Computed values

| formula | system | functional | remark | work function Φ of the adsorbate/substrate system [eV] |
|---|---|---|---|---|
| pristine TiN (100) facet | adsorbed product of the step SiCl3* → SiCl2* + Cl* (earlier: Si2Cl6 dissociates at its bond to SiCl3; SiCl3 = trichlorosilyl), areal coverage of 0.86 per square nanometer | r2SCAN on r2SCAN+rVV10 geometries | the program warned about the relaxation's electronic state; the product may have lower forms | 4.65 |
| Al(111) (clean surface) | intact adsorbed MoF6, areal coverage of 0.91 per square nanometer | r2SCAN on r2SCAN+rVV10 geometries | at best metastable, as a reacted form is lower | 5.51 |
| Co(0001) (clean surface) | intact adsorbed W(CO)6, areal coverage of 1.19 per square nanometer | r2SCAN on r2SCAN+rVV10 geometries | at best metastable, as a reacted form is lower | 5.40 |
| Rh(111) (clean surface) | adsorbed product of the step AlMe2* → AlMe* + Me* (earlier: AlMe3 monomer dissociates at its bond to Me), areal coverage of 1.01 per square nanometer | r2SCAN on r2SCAN+rVV10 geometries | the product may have lower forms | 4.33 |
| (110) surface of molybdenum with a 2×1 superstructure of oxygen in threefold hollows at half-monolayer coverage | reacted Hf(NEt2)4 (split into C12H30HfN3 (on O) and C4H10N (on Mo)), areal coverage of 0.55 per square nanometer | r2SCAN on r2SCAN+rVV10 geometries | other products may be lower | 3.92 |
| Ir(111), with a quarter layer of O in fcc hollows (2×2) | intact adsorbed GeCl4, coverage 0.98 per nm² | r2SCAN on r2SCAN+rVV10 geometries | at best metastable, as a reacted form is lower | 6.15 |
| Cu(111) (clean surface) | adsorbed product of the step H2O → OH* + H* (H2O dissociates at a bond to H), areal coverage of 1.14 per square nanometer | r2SCAN on r2SCAN+rVV10 geometries | the product may have lower forms | 4.40 |
| Ru(0001), with a quarter layer of O in hcp hollows (2×2) | intact adsorbed PCl3, coverage 0.99 per nm² | r2SCAN on r2SCAN+rVV10 geometries | at best metastable, as a reacted form is lower | 5.13 |